rev-vdW-DF2 predicts that an ordered monolayer of the thiol C11H25NS (R-SH → RS* + ½ H2, R = 11-aminoundecyl) on (0001) face of bare ruthenium (4.54 molecules per nm², 2 per cell) (remark: this kind of calculation missed its lab check; such changes were mostly too negative) has a change in work function on coating of -2.12 eV.

HSE06 on r2SCAN geometries gives an O atom (bonded to 3 In and 1 Zn at 1.86 to 2.23 Å) in a-InGaZnO (In:Ga:Zn = 5:1:3) (defect-free, quenched sample 1) (remark: such values missed their lab check; a learned potential made the glass) a quadrupole coupling C_Q of ¹⁷O of -1.73 MHz.

PBE0-D3(BJ)/SMD//B3LYP-D4 gives the aqueous cleavage of the Si-Ge bond of Si(GeH3)2F-GeH3 (a cluster model of SiGe) by HF (3 further explicit waters, etchant at 1 mol/L, associative path) (remark: this method missed its lab check; ωB97M-V's barriers for Ge and SiGe are far above those from measured etch rates) a Gibbs energy barrier at 25 °C (largest rise from the reactants or any minimum reached first) of 85.3 kJ/mol and a log10 of the Eyring rate per bond in s⁻¹ (25 °C, 1 mol/L of etchant) of -2.2.

optB88-vdW//rev-vdW-DF2 gives an adsorbed 1,5-COD layer on Rh(211) (1.07 nm² cell, cod: 1,5-cyclooctadiene) (remark: not checked against measurements) a mean adsorption energy per adsorbate (negative if bound) (0.9 per nm²) of -2.69 eV, a mean adsorption energy per adsorbate (negative if bound) (1.9 per nm²) of -2.47 eV and a mean adsorption energy per adsorbate (negative if bound) (2.8 per nm²) of -2.14 eV.

transition-state theory on ωB97M-V//r2SCAN+rVV10 predicts that the reaction O-H* + SiH(NMe2)3 → O-SiH(NMe2)2* + HNMe2 (SiH(NMe2)3 = tris(dimethylamino)silane) on methyl-functionalized amorphous SiO2 (model of SiOCH) with 2.8 Si-CH3/nm² and 1.4 OH/nm² (1.45 nm² cell, gas at 10 Pa) (remark: r2SCAN+rVV10 missed its lab check on sticking probabilities; a higher saddle may lie on the way; one patch of a glass that a learned potential made; the slab may have a lower form) has a Arrhenius activation energy of the reaction from the adsorbed state (250 °C) of 0.53 eV, a log10 of the rate constant of the reaction from the adsorbed state in s⁻¹ (250 °C) of 6.2, a log10 of the reverse rate constant in s⁻¹ (250 °C) of 10.1 and a log10 of the reaction probability per collision (250 °C) of -4.9.

r²SCAN gives Hf0.5Zr0.5O2:Nb,N (Pbcn, Nb cation fraction 12.5%, N anion fraction 6.25%) (stress-free, one quasi-random Hf14Zr14Nb4O60N4 cell) (remark: not checked against measurements) a calculated band gap (counting any defect levels) of 3.51 eV.

HSE06 predicts that a Ge•(Si₂Ge) dangling bond near the relaxed Si0.5Ge0.5(001)/SiO2 boundary (0.5 Å into the Si0.5Ge0.5 from interface 2) (remark: one site in one model; this method failed its lab check on Si and SiC) has a vertical level above valence band of Si0.5Ge0.5 (charge 0 to -1) of 0.70 eV, a relaxation energy after the vertical transition (charge 0 to -1) of 0.55 eV and a mass-weighted displacement ΔQ between the charge states (0/-1) of 4.7 amu^½ Å.

ωB97X-D3(BJ) gives the gas-phase reaction Si(CH3)3(OCH3) + cyclo[NHSiH2NHSiH2] → Si(CH3)3(NHSiH2NHSiH2OCH3) (second reactant: a molecular model of a silazane ring of two Si; surface modeled: silicon nitride) (remark: a structure keeps a stray imaginary mode) an activation entropy at 298 K and 1 bar (from separated reactants, singlet path) of -220.2 J/(mol K) and a zero-point contribution to the activation enthalpy (from separated reactants, singlet path) of 16.0 kJ/mol.

PBEsol (partly with r2SCAN force constants) + T-matrix and Boltzmann transport gives a Zr substitutional on Si (Zr_Si) in 3C-silicon carbide (neutral, 1e20 defects/cm³) (remark: the same calculation in r2SCAN missed its lab check; may not be converged in the phonon mesh; from a small supercell, whose images affect the defect strongly) a lattice thermal conductivity at 300 K (free paths limited by boundaries to 20 nm) of 29.7 W/(m K), a lattice thermal conductivity at 300 K (free paths limited by boundaries to 100 nm) of 63.8 W/(m K) and a lattice thermal conductivity at 300 K (free paths limited by boundaries to 1000 nm) of 100 W/(m K).

r2SCAN+rVV10 predicts that anatase TiO2 with 2 Y for Ti and 1 O vacancy in 16 formula units (lowest arrangement found, stress-free, space group P1, the ideal anatase cell's axes a ≤ b) (remark: not checked against measurements; the anatase cell is probably only metastable) has a lattice constant a of 3.807 Å, a lattice constant b of 3.808 Å, a lattice constant c of 9.915 Å, a volume per formula unit of 35.94 Å³ and a largest deviation of a cell angle from 90° of 0.2 degrees.

binary-encounter-Bethe (BEB) theory on Hartree-Fock orbitals with an ωB97M-V threshold predicts that gaseous Mo(N2) (name: (dinitrogen)molybdenum) (remark: not checked against measurements; Hartree-Fock's electronic state may differ from DFT's) has a total electron-impact ionization cross section at 8 eV of 0.379 Å², a total electron-impact ionization cross section at 10 eV of 1.16 Å², a total electron-impact ionization cross section at 12 eV of 2.22 Å², a total electron-impact ionization cross section at 15 eV of 3.48 Å², a total electron-impact ionization cross section at 20 eV of 5.13 Å² and a total electron-impact ionization cross section at 30 eV of 7.29 Å².

r²SCAN gives slip by [001] on (110) in cubic W (tungsten) in Im-3m a slip vector length of 3.169 Å.